Calculated properties

Crystal & Space group & Method & Result \\
\hline
O3RaSi & P2_12_12_1, #19 & r2SCAN & Vzz at the Ra nucleus 27.0 ×10²¹ V/m²; Ra-site field-gradient asymmetry parameter 0.72; Vzz at the Si nucleus -4.05 ×10²¹ V/m²; Si-site field-gradient asymmetry parameter 0.81 \\
Bi2TeO6 & P21/c & r2SCAN & Vzz at the Bi nucleus -40.4 ×10²¹ V/m²; Bi-site field-gradient asymmetry parameter 0.33; abs(CQ) for Bi 412 MHz; highest nuclear quadrupole resonance frequency of bismuth 68.1 MHz; Vzz at the Te nucleus 5.37 ×10²¹ V/m²; Te-site field-gradient asymmetry parameter 0.46 \\
PbS2 & Pa-3, #205 & r2SCAN+rVV10 & Vzz at the Pb nucleus 1.01 ×10²¹ V/m²; Pb-site field-gradient asymmetry parameter 0.00; Vzz at the S nucleus 23.5 ×10²¹ V/m²; S-site field-gradient asymmetry parameter 0.00; abs(CQ) for S 39.4 MHz; highest nuclear quadrupole resonance frequency of sulfur 19.7 MHz \\
V6Mo5Rh & Immm & r2SCAN & Vzz at the Rh nucleus 1.17 ×10²¹ V/m²; Rh-site field-gradient asymmetry parameter 0.07 \\